Formula, Case, Theory, Remark, Shortest nonbonded H···F distance between adsorbate H and surface F [angstrom], Largest change in silicon-nitrogen bond length on adsorption [angstrom], Largest change in silicon-hydrogen bond length on adsorption [angstrom], Largest Δd(C-C) on adsorption [angstrom]
"SiH3(NiPr2) adsorbed on fluorinated anatase TiO2(101), with 5.2 terminal F and 5.2 bridging F per nm²", "coverage 0.86 per nm², intact", r2SCAN+rVV10, "the gap nearly closes, so it's sensitive to the cell and method", 2.36, 0.037, -0.011, -0.010